- SnN$_{2}$ (P$\bar{6}$m2): r²SCAN D$_{calc}$ 6.84 g/cc, cohesion energy 3.53 eV per atom, N(E$_{F}$) 0.323 per eV per atom